## an isolated pair of neutral Sr and La atoms, lowest electronic state found, the interaction energy over the bare nuclei's repulsion
scalar-relativistic r2SCAN results
remark: not checked against measurements
screening function Φ(R = 0.35 Å): 0.0927
screening function Φ(R = 0.4 Å): 0.0724
screening function Φ(R = 0.45 Å): 0.0583
screening function Φ(R = 0.5 Å): 0.0480
screening function Φ(R = 0.6 Å): 0.0332
screening function Φ(R = 0.7 Å): 0.0227

## two-atom system of uncharged H and Xe in free space, pair potential normalized to the Coulomb repulsion of the bare nuclei, lowest electronic state obtained
scalar-relativistic r2SCAN results
remark: not checked against measurements
screening function Φ(R = 0.05 Å): 0.645
screening function Φ(R = 0.07 Å): 0.564
screening function Φ(R = 0.1 Å): 0.468
screening function Φ(R = 0.125 Å): 0.405
screening function Φ(R = 0.15 Å): 0.356
screening function Φ(R = 0.2 Å): 0.286

## two-atom system of uncharged S and Cd in free space, pair potential normalized to the Coulomb repulsion of the bare nuclei, lowest electronic state obtained
scalar-relativistic r2SCAN results
remark: not checked against measurements
screening function Φ(R = 1.2 Å): 0.00499
screening function Φ(R = 1.3 Å): 0.00350
screening function Φ(R = 1.4 Å): 0.00241
screening function Φ(R = 1.5 Å): 0.00159
screening function Φ(R = 1.6 Å): 0.000987
screening function Φ(R = 1.8 Å): 0.000231

## two-atom system of uncharged Ne and Sb in free space, pair potential normalized to the Coulomb repulsion of the bare nuclei, lowest electronic state obtained
scalar-relativistic r2SCAN results
remark: not checked against measurements
screening function Φ(R = 0.5 Å): 0.0681
screening function Φ(R = 0.6 Å): 0.0465
screening function Φ(R = 0.7 Å): 0.0331
screening function Φ(R = 0.8 Å): 0.0243
screening function Φ(R = 0.9 Å): 0.0176
screening function Φ(R = 1 Å): 0.0123

## two-atom system of uncharged Ni and Re in free space, pair potential normalized to the Coulomb repulsion of the bare nuclei, lowest electronic state obtained
scalar-relativistic r2SCAN results
remark: not checked against measurements
screening function Φ(R = 0.8 Å): 0.0107
screening function Φ(R = 0.9 Å): 0.00696

## two-atom system of uncharged O and Nb in free space, pair potential normalized to the Coulomb repulsion of the bare nuclei, lowest electronic state obtained
scalar-relativistic r2SCAN results
remark: not checked against measurements
screening function Φ(R = 0.45 Å): 0.0867
screening function Φ(R = 0.5 Å): 0.0717
screening function Φ(R = 0.6 Å): 0.0489
screening function Φ(R = 0.7 Å): 0.0320
screening function Φ(R = 0.8 Å): 0.0202
screening function Φ(R = 0.9 Å): 0.0124

## an isolated pair of neutral Ni and I atoms, lowest electronic state found, the interaction energy over the bare nuclei's repulsion
scalar-relativistic r2SCAN results
remark: not checked against measurements
screening function Φ(R = 1.3 Å): 0.00228
screening function Φ(R = 1.4 Å): 0.00150
screening function Φ(R = 1.5 Å): 0.000945
screening function Φ(R = 1.6 Å): 0.000547
screening function Φ(R = 1.8 Å): 5.86e-05
screening function Φ(R = 2 Å): -0.000185

## two-atom system of uncharged Ca and Cu in free space, pair potential normalized to the Coulomb repulsion of the bare nuclei, lowest electronic state obtained
scalar-relativistic r2SCAN results
remark: not checked against measurements
screening function Φ(R = 1.1 Å): 0.00597
screening function Φ(R = 1.2 Å): 0.00408
screening function Φ(R = 1.3 Å): 0.00275
screening function Φ(R = 1.4 Å): 0.00184
screening function Φ(R = 1.5 Å): 0.00122
screening function Φ(R = 1.6 Å): 0.000779

## two-atom system of uncharged Na and Tl in free space, pair potential normalized to the Coulomb repulsion of the bare nuclei, lowest electronic state obtained
scalar-relativistic r2SCAN results
remark: not checked against measurements
screening function Φ(R = 0.6 Å): 0.0354
screening function Φ(R = 0.7 Å): 0.0245
screening function Φ(R = 0.8 Å): 0.0175

## two-atom system of uncharged Si and Ba in free space, pair potential normalized to the Coulomb repulsion of the bare nuclei, lowest electronic state obtained
scalar-relativistic r2SCAN results
remark: not checked against measurements
screening function Φ(R = 1.2 Å): 0.00781
screening function Φ(R = 1.3 Å): 0.00576
screening function Φ(R = 1.4 Å): 0.00415
screening function Φ(R = 1.5 Å): 0.00293
screening function Φ(R = 1.6 Å): 0.00201
screening function Φ(R = 1.8 Å): 0.000842

## two-atom system of uncharged Pt and Pb in free space, pair potential normalized to the Coulomb repulsion of the bare nuclei, lowest electronic state obtained
scalar-relativistic r2SCAN results
remark: not checked against measurements; lacks spin-orbit coupling, which matters here
screening function Φ(R = 1.2 Å): 0.00208
screening function Φ(R = 1.3 Å): 0.00146
screening function Φ(R = 1.4 Å): 0.00101
screening function Φ(R = 1.5 Å): 0.000685
screening function Φ(R = 1.6 Å): 0.000438
screening function Φ(R = 1.8 Å): 0.000135

## an isolated pair of neutral Li and Ar atoms, lowest electronic state found, the interaction energy over the bare nuclei's repulsion
scalar-relativistic r2SCAN results
remark: not checked against measurements
screening function Φ(R = 0.25 Å): 0.292
screening function Φ(R = 0.3 Å): 0.244
screening function Φ(R = 0.35 Å): 0.202
screening function Φ(R = 0.4 Å): 0.167
screening function Φ(R = 0.45 Å): 0.139
screening function Φ(R = 0.5 Å): 0.117

## two-atom system of uncharged Xe and Bi in free space, pair potential normalized to the Coulomb repulsion of the bare nuclei, lowest electronic state obtained
scalar-relativistic r2SCAN results
remark: not checked against measurements; lacks spin-orbit coupling, which matters here
screening function Φ(R = 2 Å): 0.000357
screening function Φ(R = 2.2 Å): 0.000207
screening function Φ(R = 2.4 Å): 0.000125
screening function Φ(R = 2.6 Å): 8.47e-05
screening function Φ(R = 2.8 Å): 6.45e-05
screening function Φ(R = 3 Å): 3.83e-05

## an isolated pair of neutral H and Y atoms, lowest electronic state found, the interaction energy over the bare nuclei's repulsion
scalar-relativistic r2SCAN results
remark: not checked against measurements
screening function Φ(R = 0.25 Å): 0.230
screening function Φ(R = 0.3 Å): 0.190
screening function Φ(R = 0.35 Å): 0.161
screening function Φ(R = 0.4 Å): 0.137
screening function Φ(R = 0.45 Å): 0.116
screening function Φ(R = 0.5 Å): 0.0985

## two-atom system of uncharged Cu and W in free space, pair potential normalized to the Coulomb repulsion of the bare nuclei, lowest electronic state obtained
scalar-relativistic r2SCAN results
remark: not checked against measurements
screening function Φ(R = 0.8 Å): 0.0107
screening function Φ(R = 0.9 Å): 0.00707

## two-atom system of uncharged S and Pt in free space, pair potential normalized to the Coulomb repulsion of the bare nuclei, lowest electronic state obtained
scalar-relativistic r2SCAN results
remark: not checked against measurements
screening function Φ(R = 0.7 Å): 0.0222
screening function Φ(R = 0.8 Å): 0.0154
screening function Φ(R = 0.9 Å): 0.0105

## two-atom system of uncharged Cd and Te in free space, pair potential normalized to the Coulomb repulsion of the bare nuclei, lowest electronic state obtained
scalar-relativistic r2SCAN results
remark: not checked against measurements
screening function Φ(R = 2.4 Å): -4.43e-05
screening function Φ(R = 2.6 Å): -5.35e-05

## two-atom system of uncharged Si and Lu in free space, pair potential normalized to the Coulomb repulsion of the bare nuclei, lowest electronic state obtained
scalar-relativistic r2SCAN results
remark: not checked against measurements
screening function Φ(R = 2 Å): -5.61e-05
screening function Φ(R = 2.2 Å): -0.000285

## two-atom system of uncharged Ag and Hg in free space, pair potential normalized to the Coulomb repulsion of the bare nuclei, lowest electronic state obtained
scalar-relativistic r2SCAN results
remark: not checked against measurements
screening function Φ(R = 1.5 Å): 0.00105
screening function Φ(R = 1.6 Å): 0.000721
screening function Φ(R = 1.8 Å): 0.000324
screening function Φ(R = 2 Å): 0.000129
screening function Φ(R = 2.2 Å): 3.69e-05
screening function Φ(R = 2.4 Å): -3.05e-06

## two-atom system of uncharged Ca and Cd in free space, pair potential normalized to the Coulomb repulsion of the bare nuclei, lowest electronic state obtained
scalar-relativistic r2SCAN results
remark: not checked against measurements
screening function Φ(R = 1.2 Å): 0.00551
screening function Φ(R = 1.3 Å): 0.00410
screening function Φ(R = 1.4 Å): 0.00308
screening function Φ(R = 1.5 Å): 0.00232
screening function Φ(R = 1.6 Å): 0.00178
screening function Φ(R = 1.8 Å): 0.00108

## two-atom system of uncharged Ba and Lu in free space, pair potential normalized to the Coulomb repulsion of the bare nuclei, lowest electronic state obtained
scalar-relativistic r2SCAN results
remark: not checked against measurements
screening function Φ(R = 0.4 Å): 0.0590
screening function Φ(R = 0.45 Å): 0.0456
screening function Φ(R = 0.5 Å): 0.0361
screening function Φ(R = 0.6 Å): 0.0235
screening function Φ(R = 0.7 Å): 0.0156
screening function Φ(R = 0.8 Å): 0.0105

## two-atom system of uncharged Cd and Xe in free space, pair potential normalized to the Coulomb repulsion of the bare nuclei, lowest electronic state obtained
scalar-relativistic r2SCAN results
remark: not checked against measurements
screening function Φ(R = 0.35 Å): 0.0887
screening function Φ(R = 0.4 Å): 0.0707
screening function Φ(R = 0.45 Å): 0.0577
screening function Φ(R = 0.5 Å): 0.0475
screening function Φ(R = 0.6 Å): 0.0323
screening function Φ(R = 0.7 Å): 0.0221

## two-atom system of uncharged Ti and Pt in free space, pair potential normalized to the Coulomb repulsion of the bare nuclei, lowest electronic state obtained
scalar-relativistic r2SCAN results
remark: not checked against measurements
screening function Φ(R = 0.3 Å): 0.117
screening function Φ(R = 0.35 Å): 0.0911
screening function Φ(R = 0.4 Å): 0.0713
screening function Φ(R = 0.45 Å): 0.0563
screening function Φ(R = 0.5 Å): 0.0451
screening function Φ(R = 0.6 Å): 0.0300

## an isolated pair of neutral Ni and Se atoms, lowest electronic state found, the interaction energy over the bare nuclei's repulsion
scalar-relativistic r2SCAN results
remark: not checked against measurements
screening function Φ(R = 0.6 Å): 0.0366
screening function Φ(R = 0.7 Å): 0.0246
screening function Φ(R = 0.8 Å): 0.0166
screening function Φ(R = 0.9 Å): 0.0108
screening function Φ(R = 1 Å): 0.00706
screening function Φ(R = 1.1 Å): 0.00465

## two-atom system of uncharged Ni and Zn in free space, pair potential normalized to the Coulomb repulsion of the bare nuclei, lowest electronic state obtained
scalar-relativistic r2SCAN results
remark: not checked against measurements
screening function Φ(R = 0.25 Å): 0.182
screening function Φ(R = 0.3 Å): 0.142
screening function Φ(R = 0.35 Å): 0.113
screening function Φ(R = 0.4 Å): 0.0870
screening function Φ(R = 0.45 Å): 0.0672
screening function Φ(R = 0.5 Å): 0.0527

## two-atom system of uncharged Pd and Xe in free space, pair potential normalized to the Coulomb repulsion of the bare nuclei, lowest electronic state obtained
scalar-relativistic r2SCAN results
remark: not checked against measurements
screening function Φ(R = 2.4 Å): -3.57e-05

## two-atom system of uncharged Ne and Cl in free space, pair potential normalized to the Coulomb repulsion of the bare nuclei, lowest electronic state obtained
scalar-relativistic r2SCAN results
remark: not checked against measurements
screening function Φ(R = 0.4 Å): 0.134
screening function Φ(R = 0.45 Å): 0.115
screening function Φ(R = 0.5 Å): 0.0980
screening function Φ(R = 0.6 Å): 0.0665
screening function Φ(R = 0.7 Å): 0.0443
screening function Φ(R = 0.8 Å): 0.0300

## two-atom system of uncharged Cr and Cs in free space, pair potential normalized to the Coulomb repulsion of the bare nuclei, lowest electronic state obtained
scalar-relativistic r2SCAN results
remark: not checked against measurements
screening function Φ(R = 0.3 Å): 0.130
screening function Φ(R = 0.35 Å): 0.103
screening function Φ(R = 0.4 Å): 0.0827
screening function Φ(R = 0.45 Å): 0.0671
screening function Φ(R = 0.5 Å): 0.0538
screening function Φ(R = 0.6 Å): 0.0350

## two-atom system of uncharged V and Zr in free space, pair potential normalized to the Coulomb repulsion of the bare nuclei, lowest electronic state obtained
scalar-relativistic r2SCAN results
remark: not checked against measurements; r2SCAN's free V atom has a configuration that isn't the lowest in CCSD(T); r2SCAN's free Zr atom has a configuration that isn't the lowest in CCSD(T)
screening function Φ(R = 0.9 Å): 0.0121
screening function Φ(R = 1 Å): 0.00815
screening function Φ(R = 1.1 Å): 0.00538
screening function Φ(R = 1.2 Å): 0.00348
screening function Φ(R = 1.3 Å): 0.00215
screening function Φ(R = 1.4 Å): 0.00123

## two-atom system of uncharged Ba and Au in free space, pair potential normalized to the Coulomb repulsion of the bare nuclei, lowest electronic state obtained
scalar-relativistic r2SCAN results
remark: not checked against measurements
screening function Φ(R = 1.5 Å): 0.000882
screening function Φ(R = 1.6 Å): 0.000598
screening function Φ(R = 1.8 Å): 0.000249
screening function Φ(R = 2 Å): 6.5e-05
screening function Φ(R = 2.2 Å): -3.71e-05
screening function Φ(R = 2.4 Å): -9.5e-05

## two-atom system of uncharged Ba and Bi in free space, pair potential normalized to the Coulomb repulsion of the bare nuclei, lowest electronic state obtained
scalar-relativistic r2SCAN results
remark: not checked against measurements
screening function Φ(R = 0.4 Å): 0.0576
screening function Φ(R = 0.45 Å): 0.0457
screening function Φ(R = 0.5 Å): 0.0370
screening function Φ(R = 0.6 Å): 0.0246
screening function Φ(R = 0.7 Å): 0.0168
screening function Φ(R = 0.8 Å): 0.0118

## two-atom system of uncharged Sn and Xe in free space, pair potential normalized to the Coulomb repulsion of the bare nuclei, lowest electronic state obtained
scalar-relativistic r2SCAN results
remark: not checked against measurements
screening function Φ(R = 2.4 Å): 0.000109
screening function Φ(R = 2.6 Å): 4.58e-05
screening function Φ(R = 2.8 Å): 1.27e-05
screening function Φ(R = 3 Å): -3.22e-06
screening function Φ(R = 3.25 Å): -1.04e-05